DFT results

BLYP run on fluorite-type CoSi2 in Fm-3m finished: DOS within ~0.4 eV of EF = 0.350 states/eV per atom